Calculated properties

According to r2SCAN+rVV10, the band of the wag of NH2 bonded to Si (mixed with the rock of CH3 bonded to Si; the lower in wavenumber of 2 such; one mode per cell) at the reacting site after the step N-H* + SiMe3(NMe2) → N-SiMe3* + HNMe2 on amorphous Si3N4 with 4.3 NH2 and 4.3 NH per nm² (1.2 nm² cell) (remark: not checked against measurements; one small patch, and a learned potential made the glass; the product may have lower forms; less sure, as it couples to atoms that were held) has an I_IR per cell (E ⊥ surface) of 28 km/mol.
At the r2SCAN+rVV10 level, the band of the bend of OH bonded to Hf and Mo (mixed with the Hf-O stretch of OH bonded to Hf and Mo; the lower in wavenumber of 2 such; one mode per cell) at the reacting site after the step O-MoF5* + H2O → O-MoF4(OH)* + HF (earlier: MoF6 binds at O-H and loses F as HF) on hydroxylated m-HfO2(-111) with 2.3 terminal and 2.3 bridging OH groups per nm² (simulation cell of 1.3 nm²) (remark: not checked against measurements; other bonds also changed, which the equation doesn't show; the product may have lower forms; less sure, as it couples to atoms that were held) shows an I_IR per cell (E ⊥ surface) of 0.2 km/mol.
At the r2SCAN+rVV10 level, the band of the antisymmetric Ga-C stretch of CH3 bonded to Ga (one mode per cell) at the reacting site after the step O-SiMe3* + GaMe3 → O-GaMe2* + SiMe4 (earlier: SiMe3(NMe2) binds at O-H and loses NMe2 as HNMe2) on α-cristobalite SiO2(101) with 4.9 single silanols per nm² (1.6 nm² cell) (remark: not checked against measurements; the product may have lower forms) shows an I_IR per cell (E ⊥ surface) of 1.1 km/mol.
At the PBEsol level, the band of the O-H stretch of hydrogen-bonded OH bonded to Ga and In (one mode per cell) at the reacting site before the step O-H* + O-SiMe2(NMe2)* → (O)2SiMe2* + HNMe2 (earlier: SiMe2(NMe2)2 binds at O-H and loses NMe2 as HNMe2) on amorphous InGaZnO4 with 6.9 OH per nm² (1.2 nm² cell) (remark: not checked against measurements; one small patch, and a learned potential made the glass) shows an I_IR per cell (E ⊥ surface) of 900 km/mol.
According to PBEsol, the band of the scissor of BH2 bonded to two Si (one mode per cell) at the reacting site after the step B2H6(g) → BH3* + BH3(g) (at the two atoms of one dimer (bare Si and bare Si)) on otherwise H-terminated Si0.25Ge0.75(001)-(2×1) (simulation cell of 2.5 nm²) (remark: not checked against measurements; the product may have lower forms; rough, from few k-points) has an in-plane IR intensity per cell (x + y) of 2.8 km/mol.
At the rev-vdW-DF2 level, the band of the torsion of OH bonded to Ga (one mode per cell) at the reacting site after the step O-H* + SiMe3(NMe2) → O-SiMe3* + HNMe2 on GaAs(110), with one OH on each top Ga and one H on each top As (1.4 nm² cell) (remark: not checked against measurements; the product may have lower forms) shows an I_IR per cell (E ⊥ surface) of 11 km/mol.
According to rev-vdW-DF2, the band of the symmetric C-H stretch of CH3 bonded to C (one mode per cell) at the reacting site after the step Pt(MeCp)Me3 → Pt(MeCp)Me2* + Me* on bare Mo(110) (1.1 nm² cell) (remark: not checked against measurements; other bonds also changed, which the equation doesn't show; the product may have lower forms) has an I_IR per cell (E ⊥ surface) of 21 km/mol.
At the rev-vdW-DF2 level, the band of the O-H stretch of hydrogen-bonded OH bonded to two Al (the higher in wavenumber of 2 such; 3 modes per cell) at the reacting site after the step O-H* + Si(nPr)Cl3 → O-Si(nPr)Cl2* + HCl on hydroxylated (0001) surface of α-Al2O3 at a bridging OH coverage of 15.3 nm⁻² (simulation cell of 1.4 nm²) (remark: not checked against measurements; the product may have lower forms) shows an I_IR per cell (E ⊥ surface) of 210 km/mol.
At the PBEsol level, the band of the In-O stretch of O bonded to In and Mo (mixed with the Mo-Cl stretch of Cl bonded to Mo; one mode per cell) at the reacting site after the step O-H* + MoO2Cl2 → O-MoO2Cl* + HCl on hydroxylated bixbyite In2O3(111), with 3.4 bridging OH per nm² (1.8 nm² cell) (remark: not checked against measurements; noisy force constants; the product may have lower forms; rough, from few k-points) shows an in-plane IR intensity per cell (x + y) of 9.4 km/mol.
According to r2SCAN+rVV10, the band of the bend of H bonded to two Si (the lower in wavenumber of 2 such; one mode per cell) at the reacting site after the step H* + H* → H2(g) (with both atoms from the first of two neighbouring top atoms that aren't dimerised (SiH-H and SiH-H); each site atom also has an outer H) on H-passivated Si(001)-2×1 (simulation cell of 2.4 nm²) (remark: not checked against measurements; the product may have lower forms) has an I_IR per cell (E ⊥ surface) of 0.0 km/mol.
According to PBEsol, the band of the bend of CH bonded to two C and Pt (mixed with the C-C stretch of CH bonded to two C and Pt; the 3rd highest in wavenumber of 6 such; one mode per cell) at the reacting site after the step Pt(MeCp)Me3 → C9H15Pt* + H* (Pt(MeCp)Me3 dissociates at a C-H bond of the ring's methyl) on p(2×2)-O on Ir(111) at a quarter monolayer in fcc hollows (simulation cell of 1.0 nm²) (remark: not checked against measurements; the product may have lower forms) has an I_IR per cell (E ⊥ surface) of 0.4 km/mol.
At the PBEsol level, the band of the Ge-H stretch of GeH bonded to three Si (one mode per cell) at the reacting site after the step O-H* + MoO2Cl2 → O-MoO2Cl* + HCl on Si0.5Ge0.5(100) with every dimer's Si capped by OH and its Ge by H, the OH groups on alternate sides of the row (simulation cell of 1.2 nm²) (remark: not checked against measurements; one random arrangement of the alloy; the product may have lower forms) shows an I_IR per cell (E ⊥ surface) of 13 km/mol.
At the r2SCAN+rVV10 level, the band of the Ge-H stretch of GeH bonded to three Ge (one mode per cell) beside the reacting site before the step SiH3CH3(g) → SiH2CH3* + H* (at two bonded surface atoms (bare Ge and bare Ge)) on otherwise H-covered Ge(110) (1.4 nm² cell) (remark: not checked against measurements) shows an I_IR per cell (E ⊥ surface) of 17 km/mol.